Simulation summary

compound & system & functional & remark & surface density of contacts between the film's N and the electrode's Hf [per nm²] & d_min(N_film–Hf_electrode) [angstrom] & average N(film)–Hf(electrode) bond length [angstrom] & surface density of contacts between the film's Al and the electrode's Hf [per nm²] & d_min(Al_film–Hf_electrode) [angstrom] & average Al(film)–Hf(electrode) bond length [angstrom] \\
\hline
shorted capacitor of wurtzite Al0.67Sc0.33N (0001) on Pt(111) and under Hf-ended HfN(111) & 8 cation planes thick, ordered alloy with zigzag chains of the rarer cation, fcc Pt and rock-salt HfN strained to fit the film, abrupt single-domain model, polarized toward the top interface, at the interface that the polarization points toward & r²SCAN+rVV10 & not checked against measurements & 10.9 & 2.70 & 2.74 & 21.7 & 2.89 & 2.90 \\